First-principles data

The etch step (*Si)2SiBr2 + H2O(g) → (*Si)SiBr2(OH) + *SiH (H2O breaking the Si-Si back bond; once the site has reacted with 1 Br2) on (2×1)-reconstructed Si(100) surface with each dimer atom capped by a single Br (1.18 nm² slab model) was studied in HSE06-D3(BJ)//r2SCAN+rVV10 (remark: r2SCAN+rVV10 missed its lab check on barriers; includes the strain of a crowded layer; one ligand starts as a bridge to another atom; other bonds change too), where its E_act (adsorbed reactants → TS) equals 0.61 eV, its ΔE‡ measured from the separated reactants equals 0.41 eV, its ΔE‡_rev equals 1.67 eV and its effective barrier (largest energy rise from an earlier to a later state along the pathway) equals 0.61 eV.
Within r2SCAN+rVV10, iPrOH adsorbed on fluorinated monoclinic HfO2(001), with 7.6 bridging F per nm² (non-dissociative adsorption, θ = 0.95 nm⁻²) (remark: one of several forms of this termination; the surface is metastable, as it has a lower form) is found to have an energy cost of deforming the surface to its adsorbed geometry of 0.33 eV, an adsorbate deformation energy of 0.09 eV, an adsorbate-surface interaction energy relative to the deformed fragments of -2.08 eV and a nonlocal dispersion component of E_ads of -0.33 eV.
An ordered monolayer of the phosphonic acid C6H6F9O3P (R-PO(OH)2 → RPO3H* + ½ H2, R = 1H,1H,2H,2H-perfluorohexyl) on clean TiN(100) surface (molecular coverage 3.2 nm⁻², 2 per periodic cell) was studied in rev-vdW-DF2 (remark: this kind of calculation missed its lab check; such tilts were far too large), where its average chain tilt angle with respect to the surface normal equals 42 degrees.
the breakup of surface-bound HCOOH into adsorbed HCO and OH fragments on the (321) face of molybdenum already carrying 9.0 CO per square nanometer (lateral cell area: 1.11 nm²) was studied in harmonic transition-state theory on r2SCAN+rVV10//rev-vdW-DF2 (remark: the same calculation in rev-vdW-DF2 missed its lab check on clean surfaces' barriers; the surface itself rearranges; the layer has a lower arrangement that the search missed; the barrier may be too high, as the path starts above the reactants' lowest state; the layer rearranges into a higher form than its reference, and a lower one may exist; the search may have missed a lower arrangement of the layer), where its log10 k_fwd (s⁻¹) at 200 °C equals 8.2, its log10 k_fwd (s⁻¹) at 300 °C equals 8.9 and its log10 k_fwd (s⁻¹) at 400 °C equals 9.4.